Computed values

Within PBEsol, Al3Ga2InN6 in P3m1, No. 156 (ε_[0001] = -1%, uniaxial) is found to have a V/N of 11.5 Å3/atom.